Simulation summary

| formula | system | functional | remark | result |
|---|---|---|---|---|
| α-cristobalite SiO2(101) with 4.9 Q³ silanols/nm² | Si atom (in Cl4HOSi2; bonded to 3 Cl and Si) of the adsorbed product of the step O-Si(SiCl3)Cl2* + H2O → O-Si(SiCl3)Cl(OH)* + HCl (earlier: Si2Cl6 binds at O-H and loses Cl as HCl; SiCl3 = trichlorosilyl), coverage 0.61 per nm² | HSE06 ΔSCF on r²SCAN+rVV10 geometries | not checked against measurements; the product may have lower forms | BE(Si 2p3/2) − BE(Si 2p3/2, Si bonded to 3 Cl and Si in Si2Cl6 gas) -0.43 eV |
| pristine W(110) | Si atom (in C3H7Si; bonded to C, and to 4 W of the surface) of reacted Si(nPr)Cl3 (split into C3H7Si (on W) and 3 × Cl (on W)), coverage 0.88 per nm² | PBEsol ΔSCF on r²SCAN+rVV10 geometries | not checked against measurements; other products may be lower | core-level Si 2p3/2 binding-energy shift (relative to Si bonded to C and 3 Cl in gaseous Si(nPr)Cl3, after adding the adsorbate-free surface's work function) -4.94 eV |
| bare β-Si3N4(0001) | Si atom (bonded to 4 Cl, and to N of the surface) of intact adsorbed SiCl4, coverage 0.67 per nm² | r²SCAN ΔSCF on r²SCAN+rVV10 geometries | not checked against measurements; the surface is metastable, as it has a lower form; at best metastable, as a reacted form is lower; less sure, as electrons probably drifted into a level that the hole pulls down | Si 2p3/2 core-level shift with respect to Si bound to 4 Cl atoms in gaseous SiCl4 -0.38 eV; core-hole screening part of the Si 2p3/2 CLS relative to Si coordinated to 4 Cl in an isolated SiCl4 molecule -1.92 eV |
| hydroxylated m-ZrO2(-111) at a bridging OH coverage of 4.5 nm⁻² | Si atom (in Cl2HSi; bonded to H and 2 Cl, and to 2 O of the surface) of reacted SiHCl3 (split into Cl2HSi (on O and Zr) and Cl (on Zr)), coverage 0.75 per nm² | HSE06 ΔSCF on r²SCAN+rVV10 geometries | not checked against measurements; other products may be lower | Si 2p3/2 BE relative to that of Si coordinated to H and 3 Cl in SiHCl3 vapor -2.44 eV |